First-principles data

compound & symmetry & method & bulk modulus [GPa] \\
\hline
TaCr4Al3 & P4/mmm & r²SCAN & 137 \\
In2Ga2PAs3 & F-43m & r²SCAN & 66 \\